crystal; space group; case; method; remark; result
tetragonal P42/nmc ZrO2 with Ti substituting 12.5% of the cations; -; film constrained in plane to the (001) net of the polar phase, biaxially strained by -2%, own lowest-energy orientation, alloy modeled by one Zr28Ti4O64 SQS; r2SCAN+rVV10; -; "mass density 6.023 g/cm³; effective frequency of the polar phonons 228 cm⁻¹"
Sr-doped tetragonal (P42/nmc) ZrO2 with Sr on 6.25% of cation sites and compensating vacancies on 3.12% of O sites; -; film constrained in plane to the (111) net of the polar phase, biaxially strained by -2%, own lowest-energy orientation, alloy modeled by one Zr30Sr2O62 SQS; r2SCAN+rVV10; the tetragonal cell is distorted, and is tetragonal only on average; "mass density 5.994 g/cm³; effective frequency of the polar phonons 189 cm⁻¹"
wurtzite Al0.75Sc0.25N with In on 12.5% of the cation sites; -; stress-free, one quasi-random Al30Sc12In6N48 cell; r2SCAN+rVV10; -; "mass density 3.971 g/cm³; effective polar phonon frequency perpendicular to c 596 cm⁻¹; effective frequency of polar phonons polarized along c 503 cm⁻¹"
polar orthorhombic (Pca21) Hf0.5Zr0.5O2 with Al on 6.25% of the cation sites, Sc on 6.25% of the cation sites and compensating vacancies on 3.12% of the O sites; -; stress-free, one quasi-random Hf14Zr14Al2Sc2O62 cell; r2SCAN+rVV10; a more distorted form of the stress-free polar phase is lower; "mass density 7.711 g/cm³; effective frequency of the polar phonons 283 cm⁻¹"
polar orthorhombic HfO2 with Ce substituting for 6.25% of the cations; -; (001) film, +2% biaxial strain, one Hf30Ce2O64 SQS; r2SCAN+rVV10; -; "mass density 9.999 g/cm³; effective frequency of the polar phonons 280 cm⁻¹"
solid Fe(C7H16N3)2(tmeda) (C7H16N3 has SMILES CC(C)[N-]N=NC(C)(C)C); -; molecular crystal, sp. gr. C2/c, Z(primitive) = 2; rev-vdW-DF2; -; "ρ 1.198 g/cm³; cell edge length parallel to the unique axis 16.161 Å"
polar orthorhombic HfO2 (space group 29) with cation-site Gd at 12.5% and compensating O vacancies on 3.12% of the O sublattice; -; (001) film, -2% biaxial strain, one Hf28Gd4O62 SQS; r2SCAN+rVV10; -; "mass density 10.355 g/cm³; effective frequency of the polar phonons 305 cm⁻¹"
tantalum mononitride (TaN); P-6m2, no. 187; C randomly substituted for N, concentration 12% on the nitrogen sublattice, 5.9 per 100 sites overall; DFT-PBEsol; -; "ρ 15.1 g/cm³; ΔV/V0 vs. the defect-free crystal with equal site count (uncertainty ≥ 0.5 percentage points) 0.6 %"
La-substituted m-phase ZrO2 (P21/c) with a La cation fraction of 6.25% and a compensating O-vacancy fraction of 1.56%; -; film constrained in plane to the (001) net of the polar phase, biaxially strained by +3%, own lowest-energy orientation, alloy modeled by one Zr30La2O63 SQS; r2SCAN+rVV10; -; "mass density 5.749 g/cm³; effective frequency of the polar phonons 323 cm⁻¹"
solid Mo(C16H20)(Me)2 (C16H20 has SMILES CC(C)(c1ccc[cH-]1)C(C)(C)c1ccc[cH-]1); -; molecular crystal, P21/c symmetry, primitive-cell Z = 4, hypothetical structure with the W analogue as template; rev-vdW-DF2; -; "ρ 1.511 g/cm³; cell edge length parallel to the unique axis 13.122 Å"
Ba-doped tetragonal (P42/nmc) ZrO2 with Ba on 6.25% of cation sites and compensating vacancies on 3.12% of O sites; -; film constrained in plane to the (111) net of the polar phase, biaxially strained by 0%, own lowest-energy orientation, alloy modeled by one Zr30Ba2O62 SQS; r2SCAN+rVV10; the tetragonal cell is distorted, and is tetragonal only on average; "mass density 6.064 g/cm³; effective frequency of the polar phonons 248 cm⁻¹"
wurtzite AlN with 16.7% In on the cation sublattice; -; unstressed, disorder represented by a single Al40In8N48 quasirandom cell; r2SCAN+rVV10; -; "mass density 4.156 g/cm³; effective polar phonon frequency perpendicular to c 631 cm⁻¹; effective frequency of polar phonons polarized along c 583 cm⁻¹"
tetragonal (P42/nmc) HfO2 with Ca on 6.25% of the cation sites and compensating vacancies on 3.12% of the O sites; -; stress-free, one quasi-random Hf30Ca2O62 cell; r2SCAN+rVV10; the tetragonal cell is distorted, and is tetragonal only on average; "mass density 10.038 g/cm³; effective frequency of the polar phonons 254 cm⁻¹"
niobium trialuminide (Al3Nb); I4/mmm, no. 139; randomly distributed Al vacancies, DO22 structure, 12.0 defects/100 lattice sites = 16% of Al positions; DFT-PBEsol; "the lattice partly rebuilt itself on relaxing; a cell changed shape, which a film might not allow; not fully relaxed"; "ρ 4.44 g/cm³; ΔV/V0 vs. the defect-free crystal with equal site count (uncertainty ≥ 0.5 percentage points) -4.0 %"
Sc-doped tetragonal (P42/nmc) Hf0.25Zr0.75O2 with Sc on 6.25% of cation sites and compensating vacancies on 1.56% of O sites; -; unstressed, disorder represented by a single Zr23Hf7Sc2O63 quasirandom cell; r2SCAN+rVV10; -; "mass density 6.942 g/cm³; effective frequency of the polar phonons 211 cm⁻¹"
ZrN; Fm-3m; randomly placed Cl atoms on N sites, 2.9 per 100 lattice sites, or 6% of the N sites; DFT-PBEsol; -; "ρ 7.29 g/cm³; ΔV/V0 vs. the defect-free crystal with equal site count (uncertainty ≥ 0.5 percentage points) 2.7 %"